First-principles data

Task: estimate the DFT (LDA) result for an ultrathin sheet of ordered AlTe0.5Se0.5 [R3m] (3-layer slab).
Answer: electron affinity 4.02 eV

Q: What does DFT-r2SCAN give for ordered GaP0.75As0.25 [Amm2]?
A: The lattice constant a is 3.894 Å, the lattice constant b is 7.784 Å and the lattice constant c is 11.00 Å.